First-principles data

r2SCAN+rVV10 gives Sr2RhGa [R3m] a partial DOS of Sr 4d states at EF per eV and Sr atom of 0.54, a partial DOS of Rh 4d states at EF per eV and Rh atom of 0.43, a partial DOS of Ga 4s states at EF per eV and Ga atom of 0.067 and a partial DOS of Ga 4p states at EF per eV and Ga atom of 0.59.
r2SCAN gives NiPdPt4 [P4/mmm] a partial DOS of Ni 3d states at EF per eV and Ni atom of 0.82, a partial DOS of Pd 4d states at EF per eV and Pd atom of 1.36 and a partial DOS of Pt 5d states at EF per eV and Pt atom of 0.96.